When a chemically disordered alloy of Pb₀.₅Mn₀.₅Se (Fm3̄m, #225) is calculated with DFT-HSE06, the calculated bandgap energy is 1.50 eV.
When a random alloy of ZnSn0.5Ge0.5As2 (I-42d) is calculated with DFT-HSE06, the calculated bandgap energy is 0.88 eV.